First-principles data

| formula | system | method | remark | result |
|---|---|---|---|---|
| Si-O bond breaking by H2O in the water-solvated SiF$_3$-OSi(OH)F$_2$ cluster model of SiO$_2$ | 3 additional explicit water molecules, pure water, associative pathway, not the lowest one found | ωB97M-V/SMD//B3LYP-D4 | this method missed its lab check; rough, as a constrained structure stands in for a saddle | overall free-energy barrier ΔG‡ (25 °C, largest climb from the reactants or any earlier minimum) 28.3 kJ/mol |
| one Pt atom adsorbed on bare β-Mo$_2$N-type tetragonal W$_2$N(001) | - | r2SCAN+rVV10 | this method missed its lab check on barriers; the slab's magnetism may be an artefact; the surface is metastable, as it has a lower form | minimum activation energy for surface diffusion by hopping 1.577 eV; second-lowest directional hopping barrier for surface diffusion 1.748 eV |